compound, space group, case, functional, remark, result
α-alumina, -, "Pt_Al, charge 0, spin 1/2, about C1 symmetry, nucleus: O with 4 Al at 1.82 to 2.01 Å, 4.26 Å from the atom with the most spin", r2SCAN on HSE06 geometries, -, net spin on the atom (in its Voronoi cell) 0.008 electrons
migration of Cl atoms along the symmetric Σ7 [-111] tilt grain boundary on the (321) plane in fcc Rh, -, -, RPBE, the same calculation in r2SCAN missed its lab check, "activation energy including any defect formation (along [-111]) 1.58 eV; activation energy including any defect formation (along [1-45]) 1.71 eV; activation energy in the easiest direction minus the bulk's -1.02 eV; activation energy in the easiest direction minus the bulk's, plus the segregation energy -2.47 eV"
cluster of 6 Ni atoms on Pt(111), -, "most stable cluster geometry obtained, surface reaction not included", RPBE, the same calculation in r2SCAN+rVV10 missed its lab check, binding energy per atom against isolated adatoms (positive if bound) 0.28 eV; energy to detach one atom as an isolated adatom 0.46 eV; energy per atom relative to the bulk metal 0.46 eV; binding energy per atom against free atoms (positive if bound) 3.67 eV; energy to split into adsorbed clusters of 4 and 2 atoms 0.87 eV; energy to split into adsorbed clusters of 3 and 3 atoms 0.71 eV
IGZO (InGaZnO4), P2/m, "N_O-N_O complex, Ga and Zn ordered in rows, charge +1, spin 1/2, on the O site with 2 Ga and 2 Zn at a mean 1.99 Å and the O site with 2 Ga and 2 Zn at a mean 1.99 Å, about C2h symmetry, nucleus: O with 1 Zn at 2.01 Å and 3 In at 2.17 to 2.20 Å, 3.44 Å from the atom with the most spin, mean of 4 alike", r2SCAN on HSE06 geometries, -, quadrupole coupling eQVzz/h of ¹⁷O -1.13 MHz; net spin on the atom (in its Voronoi cell) 0.005 electrons
amorphous 3:2:1 indium-gallium-zinc oxide, -, "In atom (bonded to 5 O at 2.06 to 2.22 Å), undefected host, quenched structure no. 8", r2SCAN with semicore states, "such values missed their lab check, which had only other elements; a learned potential made the glass", quadrupole coupling C_Q of ¹¹⁵In -181 MHz
"titanium adatom on a single layer of TiS3 in vacuum, with no substrate", -, -, r2SCAN+rVV10 with spin–orbit coupling, depends on the cell's size; the same atoms are lower as another defect; such values missed their lab check, transition level above valence band (+1/0) 0.22 eV; transition level below conduction band (+1/0) 0.30 eV; transition level relative to the vacuum level (+1/0) -5.37 eV
N-doped Σ17(530)[001] symmetric tilt grain boundary in bcc W, -, "interstitial solute, 3.42×10¹⁴ atoms/cm²", r2SCAN + Landauer transport, this method missed its lab check on pure metals' clean boundaries; the solute changed the boundary's structure; the functionals differ widely on the added resistance; may not be converged, specific resistance added to the clean boundary's -0.020 fΩ m²; specific resistance 1.52 fΩ m²; mean electron reflection probability 56.2 %; Landauer conductance per area 0.3686 ×10¹⁵ S/m²
the gas-phase protolysis TiBr3I + HI → TiBr2I2 + HBr, -, -, ωB97X-D3(BJ), -, Ti-Br distance (reacting bond in the first reactant) 2.30 Å; Ti-Br Mayer bond order (reacting bond in the first reactant) 1.24; Hirshfeld charge on the Ti in the first reactant 0.27 e; H-I distance (reacting bond in the second reactant) 1.61 Å; H-I Mayer bond order (reacting bond in the second reactant) 0.99
bare Ta(110) surface, -, "surface Ta atom (bonded to 10 Ta, and to Ga of the adsorbate; level with the adsorbate-free surface's top heavy atom; one of 2 alike) beside reacted GaMe3 (split into CH3Ga (on Ta) and 2 × CH3 (on Ta)), adsorbed at a surface density of 0.81 × 10¹⁴ per cm²", r2SCAN+rVV10, other products may be lower, shortest bond length Ta-Ta 2.77 Å; longest bond length Ta-Ta 3.36 Å; bond length Ta-Ga (to the adsorbate) 2.67 Å
gas-phase insertion Ti(CH3)2Cp2 + SiF2 → Ti(SiF2CH3)(CH3)Cp2, -, -, ωB97M-V//ωB97X-D3(BJ), -, Eckart tunneling factor at the highest transition state (100 °C) 1; Eckart tunneling factor at the highest transition state (200 °C) 1; Eckart tunneling factor at the highest transition state (300 °C) 1; Eckart tunneling factor at the highest transition state (400 °C) 1
clean Ge(100)-p(2×2) with buckled dimers, -, "surface Ge atom (bonded to 3 Ge, and to Al of the adsorbate; 0.2 Å below the adsorbate-free surface's top heavy atom; one of 2 alike) beside the adsorbed product of the step AlMe3 → AlMe2* + Me*, adsorbed at a surface density of 0.78 × 10¹⁴ per cm²", r2SCAN+rVV10, the product may have lower forms, shortest bond length Ge-Ge 2.48 Å; longest bond length Ge-Ge 2.52 Å; bond length Ge-Al (to the adsorbate) 2.60 Å
NiAl, Pm-3m, "randomly placed Zr atoms on Al sites, 2.8 per 100 lattice sites, or 6% of the Al sites", PBEsol, -, density of states at the Fermi level 0.39 states/(eV atom)
the aqueous cleavage of the Si-O bond of Si(CH3)2(OH)-OSi(OH)3 (a cluster model of a low-k organosilicate) by water (helped by NH3), -, "3 further explicit waters, etchant at 1 mol/L, associative path", ωB97M-V/SMD//B3LYP-D4, "this method missed its lab check; in ωB97M-V/SMD it lies below a neighboring minimum, so is no barrier from that side", "Gibbs energy of the first transition state relative to the separated reactants (Si-O forms and H transfer, 25 °C) 68.4 kJ/mol"
non-crystalline Ga-Zn oxide of metal composition Ga:Zn = 2:1, -, "O atom (bonded to 2 Ga and 1 Zn; 2.87 Å from the defect) at interstitial H (charge -1; as a hydroxyl; nearest metals Zn at 2.3 Å, Ga at 2.4 Å, Ga at 2.5 Å, Ga at 2.7 Å and Ga at 2.8 Å)", LAK on r2SCAN geometries, such values missed their lab check; a learned potential made the glass; metals trap two of the electrons; includes a lasting rearrangement of the glass, quadrupole coupling C_Q of ¹⁷O 4.82 MHz
low quartz (silica), -, "K_i-B_Si complex, charge 0, atom: B with 4 O at 1.43 to 1.53 Å, part of the defect", r2SCAN, -, Bader charge of B (ground state) 2.42 e
TiN(111) with NH adsorbed at 100% of the lattice positions that the next N atoms would occupy, -, "surface Ti atom (bonded to 3 N, and to 2 F of the adsorbate; 0.9 Å above the adsorbate-free surface's top heavy atom) beside reacted SF6 (split into F4S (with no bond to the surface) and 2 × F (on Ti)), adsorbed at a surface density of 1.08 × 10¹⁴ per cm²", PBEsol ΔSCF on r2SCAN+rVV10 geometries, "its lab check passed, but had no case like this; an idealized termination; other products may be lower", core-level Ti 2p3/2 binding-energy shift (relative to the substrate's own line) 1.22 eV
OH-functionalized Si(111) surface with one group bonded to each top-layer Si, -, "band of the Si-O stretch of OH bonded to Si (4 modes per cell) at the reacting site after the step O-H* + SiMe3(NMe2) → O-SiMe3* + HNMe2, 1.2 nm² per periodic cell", rev-vdW-DF2, an idealized termination; the product may have lower forms, harmonic wavenumber (intensity-weighted mean) 782 cm-1
the reaction WO2Cl2* → WO2Cl* + Cl* on Si-terminated tetragonal WSi2(112) precovered with 12.9 O per nm², -, 1.24 nm² cell, harmonic transition-state theory on optB88-vdW//rev-vdW-DF2, the same calculation in rev-vdW-DF2 missed its lab check on clean surfaces' barriers; the surface itself rearranges; an adsorbed state may be short-lived; it may split as it lands; may include a further rebuilding of the surface, log10 of the forward rate constant in s⁻¹ (200 °C) 1.6; log10 of the forward rate constant in s⁻¹ (300 °C) 3.4; log10 of the forward rate constant in s⁻¹ (400 °C) 4.7
polar orthorhombic (Pca21) Hf0.5Zr0.5O2 with Sr on 3.12% of the cation sites and compensating vacancies on 1.56% of the O sites, -, "clamped to the polar phase's (111) plane at +1% biaxial strain, in its own lowest orientation, one quasi-random Zr16Hf15SrO63 cell", r2SCAN, not checked against measurements, energy relative to the polar Pca21 film 0.0 meV per formula unit
the reaction Ir(CH2CHCHCH2)(Cp)* → Ir(cyclo[CCHCHCHCH])(CH2CHCHCH2)* + H* on Ir(111) precovered with 5.6 CO per nm², -, 1.61 nm² cell, harmonic transition-state theory on RPBE//rev-vdW-DF2, "the barrier may be too low, as DFT didn't follow the whole path; may be too fast, as any rise to the separated fragments isn't counted; the reactant is unbound in this method, so this means little", log10 of the forward rate constant in s⁻¹ (200 °C) 8.0; log10 of the forward rate constant in s⁻¹ (300 °C) 8.8; log10 of the forward rate constant in s⁻¹ (400 °C) 9.5
gallium nitride (GaN), -, "Os_Ga, charge +2, spin 1/2, about Cs symmetry, nucleus: Ga with 4 N at 1.92 to 2.01 Å, 3.19 Å from the atom with the most spin", HSE06, the isotropic part lacks core polarization, principal ⁶⁹Ga hyperfine value (smallest in size) -6.94 MHz; principal ⁶⁹Ga hyperfine value (middle in size) -7.60 MHz; principal ⁶⁹Ga hyperfine value (largest in size) -8.53 MHz
molybdenum (Mo), Im-3m, "(100) cleavage through a layer of interstitial N, Γ_N = 2.52 nm⁻² (1 per 4 primitive 2D cells), cell charge q = 0, cleaved between atomic planes spaced by 1.58 Å", PBEsol on rescaled r2SCAN geometries, not checked against measurements; may be of another magnetic state, "change in the relaxed work of separation per N atom (its segregation energy from the crystal to the new surface, negative if it embrittles) -2.80 eV; relative change in the relaxed work of separation (from the pure crystal's) -16.2 %; relaxed work of separation (both faces together) 5.94 J/m²"
SiH4 adsorbate on Ru(10-15) with a preadsorbed Me-amd density of 2.4 nm⁻², -, "1.69 nm² cell, Me-amd: N,N'-dimethylacetamidinate", r2SCAN+rVV10//rev-vdW-DF2, "the same calculation in rev-vdW-DF2 missed its lab check on clean surfaces; an adsorbed state may be short-lived; only a state on top of the layer, and a chemisorbed one may have been missed; it may split as it lands", adsorption energy (negative if bound) -0.38 eV
AlAs (F-43m) with O on 1.56% of the As sites (3.4×10²⁰ cm⁻³), -, "periodic array of neutral dopants, at the undoped r2SCAN lattice, site symmetry 3m, no spin-orbit coupling", r2SCAN, not checked against measurements, shift on doping of the lowest level into which the conduction band edge splits (minority spin) 0.010 eV; spectral weight of the lowest level into which the conduction band edge splits (minority spin) 66 %; shift on doping of the second-lowest level into which the conduction band edge splits (minority spin) 0.126 eV; spectral weight of the second-lowest level into which the conduction band edge splits (minority spin) 26 %
amorphous Ga2O3, -, "O atom (bonded to 2 Ga; 2.62 Å from the defect) at an O vacancy (charge +2; the missing O was bonded to 3 Ga; nearest metals Ga at 1.9 Å, Ga at 2.1 Å, Ga at 2.4 Å, Ga at 3.5 Å and Ga at 3.5 Å)", r2SCAN, such values missed their lab check; a learned potential made the glass, quadrupole coupling C_Q of ¹⁷O 5.73 MHz; field-gradient asymmetry η 0.56
4H-silicon carbide, -, "Ir_C, polytype 4H, site C(k), defect charge -1, Ir off-site after relaxation, defect density 1e20 cm^-3, scattering by free carriers excluded", r2SCAN + T-matrix and Boltzmann transport, this method missed its lab check on dopants that give free carriers; the defect's scattering is probably a little low, mean phonon-defect scattering rate from the force-constant change alone (2 THz) 0.22 ns⁻¹; mean phonon-defect scattering rate from the force-constant change alone (3 THz) 1.2 ns⁻¹; mean phonon-defect scattering rate from the force-constant change alone (4 THz) 4.7 ns⁻¹; mean phonon-defect scattering rate from the force-constant change alone (6 THz) 46 ns⁻¹; mean phonon-defect scattering rate from the force-constant change alone (8 THz) 150 ns⁻¹; mean phonon-defect scattering rate from the force-constant change alone (12 THz) 110 ns⁻¹
"aminated monoclinic HfO2(001) (bridging NH2: 3.8 nm⁻², bridging OH: 3.8 nm⁻²)", -, "N atom (in C8H25HfN4; bonded to H, 2 C and Hf; donating an H bond to O) of reacted Hf(NMe2)4 (turned into C8H25HfN4 (with H from the slab, on N and O)), adsorbed at a surface density of 0.95 × 10¹⁴ per cm²", HSE06 ΔSCF on r2SCAN+rVV10 geometries, "not checked against measurements; the surface is metastable, as it has a lower form; other products may be lower", core-level N 1s binding-energy shift (relative to N bonded to 2 C and Hf in gaseous Hf(NMe2)4) 1.02 eV
amorphous 1:3:6 indium-gallium-zinc oxide, -, "18 O atoms (those within 4 Å of the defect) at an O vacancy with one H 2.3 Å away (charge -1; as H on metal; the missing O was bonded to 1 Ga and 3 Zn; the metals nearest to the vacant site are Ga at 1.5 Å, Zn at 1.7 Å, Zn at 1.7 Å, Zn at 2.6 Å and In at 3.4 Å)", r2SCAN, "not checked against measurements; a learned potential made the glass; metals trap two of the electrons, and in HSE06 such forms are almost never as stable as charge +1; without the cell's charged background, about 0.2 eV higher per unit of positive charge", mean initial-state O 1s binding-energy shift (relative to the same atoms without the defect) -0.10 eV
reaction of aqueous HF with SiH(GeH3)(OH)-H (a cluster model of SiGe) that breaks the Si-H bond, -, "3 extra explicit H2O, [etchant] = 1 M, associative pathway", LC-ωPBE-D3(BJ)/SMD//B3LYP-D4, this method missed its lab check, "Gibbs energy of the reactant complex relative to the separated reactants (25 °C) 21.4 kJ/mol; Gibbs energy of the intermediate relative to the separated reactants (adduct, 25 °C) 55.4 kJ/mol; Gibbs energy of the second transition state relative to the separated reactants (Si-H breaks and H transfer, 25 °C) 70.3 kJ/mol; Gibbs energy of the product complex relative to the separated reactants (25 °C) -66.9 kJ/mol"
the second transition state in the aqueous cleavage of the Si-As bond of SiH2(OH)-AsH2 (a cluster model of arsenic-doped silicon) by water (helped by H3PO4), -, "3 further explicit waters, etchant at 1 mol/L, direct path with no adduct; at this point: Si-O forms, Si-As breaks and H transfer", ωB97M-V/SMD//B3LYP-D4, -, Si-As Wiberg bond order (bond to the leaving group) 0.77; intrinsic atomic orbital charge on the central Si 1.07 e; intrinsic atomic orbital charge on the leaving As 0.45 e; Si-O Wiberg bond order (forming bond) 0.04
O interstitial near the Al2O3/4H-SiC(0001) interface, -, "d = 0.5 Å into a-Al2O3, interface 2 (4H-SiC C face, (000-1)), 3Al bonded at charge 0, 4Al bonded at charge -2", HISS, one site in one model; includes a wider rearrangement of the stack; the defect moves or rebonds away from this site; not converged with the cell's size; its depth differs with its charge; the same calculation in HSE06 missed its lab check, transition level above valence band of 4H-SiC (0/-2) 1.62 eV
Cu(hfac)(vtms) adsorbed on Al-terminated θ-CuAl2(001) precovered with 13.7 H per nm², -, "1.83 nm² cell, hfac: hexafluoroacetylacetonate, vtms: vinyltrimethylsilane, SiC5H12", optB88-vdW//rev-vdW-DF2, "the same calculation in rev-vdW-DF2 missed its lab check on clean surfaces; the surface itself rearranges; the layer rearranges into a higher form than its reference, and a lower one may exist; it may split as it lands; may include a further rebuilding of the surface", adsorption energy (negative if bound) -3.14 eV